Simulation summary

Compound, Symmetry, Case, Theory, Remark, Result
Ir2BiSb5, C2/m, (010) surface, RPBE, -, DFT-RPBE adsorption energy E_ads of H -0.03 eV
AuTa2W, #129, "(001) face, slab: large", RPBE, -, DFT-RPBE adsorption energy E_ads of H 0.16 eV
Cu2PtZn, #123, "(111) face, slab: large", RPBE, -, DFT-RPBE adsorption energy E_ads of H -0.34 eV; RPBE Ead(CH3) 0.88 eV; difference in adsorption energy (H minus CH3) calculated with the RPBE functional -1.22 eV
AlPt8, #65, (191) face, RPBE, -, DFT-RPBE adsorption energy E_ads of H -0.35 eV; RPBE Ead(OH) 0.09 eV; difference in adsorption energy (H minus OH) calculated with the RPBE functional -0.44 eV
CoNi2Sc2Si, #63, -, RPBE, -, DFT-RPBE adsorption energy E_ads of H -0.55 eV; RPBE Ead(NH2) -0.95 eV; difference in adsorption energy (H minus NH2) calculated with the RPBE functional 0.40 eV
MnFe2Ge3, Cmmm, (001) surface, RPBE, -, DFT-RPBE adsorption energy E_ads of H -0.67 eV; DFT-RPBE adsorption energy E_ads of S -1.55 eV; difference in energy of adsorption (H minus S) at the GGA-RPBE level 0.88 eV
CaMg2N2, #164, (0001) face, RPBE, -, DFT-RPBE adsorption energy E_ads of H 0.09 eV
Pd5S, I4/m, (001) surface, RPBE, -, DFT-RPBE adsorption energy E_ads of H -0.14 eV
LiMn5N6, #12, "(10-1) face, slab: large", RPBE, -, DFT-RPBE adsorption energy E_ads of H -0.67 eV
Co4Ga3Ge, #166, "(11-20) face, slab: large", RPBE, -, DFT-RPBE adsorption energy E_ads of H -0.13 eV; DFT-RPBE adsorption energy E_ads of Cl -0.40 eV; difference in energy of adsorption (H minus Cl) at the GGA-RPBE level 0.27 eV
Co2N, Pnnm, (011) surface, RPBE, -, DFT-RPBE adsorption energy E_ads of H -0.24 eV; DFT-RPBE adsorption energy E_ads of N 0.25 eV; difference in energy of adsorption (H minus N) at the GGA-RPBE level -0.49 eV
Co3Ga4Li, #229, (110) face, RPBE, -, DFT-RPBE adsorption energy E_ads of H -0.29 eV
AuPb4Pt3, #164, "(11-20) face, slab: large", RPBE, -, DFT-RPBE adsorption energy E_ads of H -0.29 eV; DFT-RPBE adsorption energy E_ads of S -0.55 eV; difference in energy of adsorption (H minus S) at the GGA-RPBE level 0.27 eV
CoNiSi4, #123, (101) face, RPBE, -, DFT-RPBE adsorption energy E_ads of H -0.11 eV; RPBE Ead(OH) -0.28 eV; difference in adsorption energy (H minus OH) calculated with the RPBE functional 0.17 eV
Au2Cu3, #139, "(105) face, slab: large", RPBE, -, DFT-RPBE adsorption energy E_ads of H -0.12 eV; DFT-RPBE adsorption energy E_ads of Cl -0.88 eV; difference in energy of adsorption (H minus Cl) at the GGA-RPBE level 0.76 eV
BaNbO3, P23, (100) surface, RPBE, -, DFT-RPBE adsorption energy E_ads of H -0.78 eV
BaCaZn, #129, "(001) face, slab: large", RPBE, -, DFT-RPBE adsorption energy E_ads of H -0.44 eV; RPBE Ead(NH2) -0.58 eV; difference in adsorption energy (H minus NH2) calculated with the RPBE functional 0.13 eV
NiAs-type CoSb, -, "(10-10) face, slab: large", RPBE, -, DFT-RPBE adsorption energy E_ads of H -0.47 eV; DFT-RPBE adsorption energy E_ads of S -0.77 eV; difference in energy of adsorption (H minus S) at the GGA-RPBE level 0.30 eV
RuSiTe, #14, (011) face, RPBE, -, DFT-RPBE adsorption energy E_ads of H -0.15 eV
Al2CsKSi2, #99, (001) face, RPBE, relaxed again to a c axis 22% longer than its try's, DFT-RPBE adsorption energy E_ads of H 0.19 eV; RPBE Ead(OH) -0.34 eV; difference in adsorption energy (H minus OH) calculated with the RPBE functional 0.53 eV
Heusler Rh2MnGe, Fm-3m, (110) surface, RPBE, -, DFT-RPBE adsorption energy E_ads of H -0.52 eV; DFT-RPBE adsorption energy E_ads of S -1.46 eV; difference in energy of adsorption (H minus S) at the GGA-RPBE level 0.94 eV
Be4Pd3Pt2, #139, (001) face, RPBE, -, DFT-RPBE adsorption energy E_ads of H -0.22 eV; DFT-RPBE adsorption energy E_ads of S -0.82 eV; difference in energy of adsorption (H minus S) at the GGA-RPBE level 0.59 eV
inverse Heusler Fe2NiSi, -, (110) face, RPBE, -, DFT-RPBE adsorption energy E_ads of H -0.56 eV; RPBE Ead(CH3) 0.72 eV; difference in adsorption energy (H minus CH3) calculated with the RPBE functional -1.28 eV
COZr2, #166, "(0001) face, slab: large", RPBE, -, DFT-RPBE adsorption energy E_ads of H -0.92 eV